Ge₃SeTe₂ (space group P3̄m1)
functional: Hartree-Fock
computed minimum direct band gap: 4.101 eV